DFT results

When CoNi2Rh (space group I-4m2) is calculated with r²SCAN, the ħω_p is 5.91 eV, the square root of the mean-square Fermi velocity is 4.31 ×10⁵ m/s, the bulk resistivity × electron mean free path is 7.44 ×10⁻¹⁶ Ω m², the smallest principal plasma frequency is 5.83 eV, the highest plasma frequency ωp in any direction is 6.05 eV and the figure of merit ρλ along the optimal transport axis is 6.89 ×10⁻¹⁶ Ω m².
We ran r²SCAN on CuPd₄Ti₅ (space group Pmmm) and found that its ħω_p is 3.86 eV, its square root of the mean-square Fermi velocity is 3.40 ×10⁵ m/s, its bulk resistivity × electron mean free path is 11.8 ×10⁻¹⁶ Ω m², its smallest principal plasma frequency is 2.67 eV, its highest plasma frequency ωp in any direction is 4.74 eV and its figure of merit ρλ along the optimal transport axis is 8.36 ×10⁻¹⁶ Ω m².
When Pd4Pt3P2 (space group P-1) is calculated with r²SCAN, the ħω_p is 3.05 eV, the square root of the mean-square Fermi velocity is 3.51 ×10⁵ m/s, the bulk resistivity × electron mean free path is 20.5 ×10⁻¹⁶ Ω m², the smallest principal plasma frequency is 2.79 eV, the highest plasma frequency ωp in any direction is 3.29 eV and the figure of merit ρλ along the optimal transport axis is 18.7 ×10⁻¹⁶ Ω m².
When BiSnTi₄ (space group C2/m) is calculated with r²SCAN, the ħω_p is 2.48 eV, the square root of the mean-square Fermi velocity is 2.70 ×10⁵ m/s, the bulk resistivity × electron mean free path is 24.6 ×10⁻¹⁶ Ω m², the smallest principal plasma frequency is 2.26 eV, the highest plasma frequency ωp in any direction is 2.80 eV and the figure of merit ρλ along the optimal transport axis is 20.0 ×10⁻¹⁶ Ω m².